DFT results

Calculations on S substituting for Si at the coincidence interface of C54 TiSi2(001) with Ta-terminated WC-type TaN(0001) (one solute atom per 1.38 nm², matched at 7:19 surface cells, rotated by 4.2°, TaN strained by -1.2% and -1.8%, with a the shortest axis and c the longest) with DFT (r2SCAN) (remark: not checked against measurements; an idealized interface, with no sites tried inside the TaN; the host has moments that may be an artifact; the conductor would break within itself first) yield an E_seg^surf for solute left on TaN after separation (reference: substitutional site in bulk TiSi2, negative if bound) of -3.24 eV.
Calculations on As substituting for Si at the coincidence interface of C54 TiSi2(001) with Si-terminated 3C-SiC(111) (one solute atom per 0.59 nm², matched at 3:7 surface cells, rotated by 10.7°, SiC strained by 1.6% and 1%, with a the shortest axis and c the longest) with DFT (r2SCAN) (remark: not checked against measurements; an idealized interface, with no sites tried inside the SiC; includes a transfer of charge that parted faces wouldn't have) yield an E_seg^surf for solute left on SiC after separation (reference: substitutional site in bulk TiSi2, negative if bound) of -0.52 eV.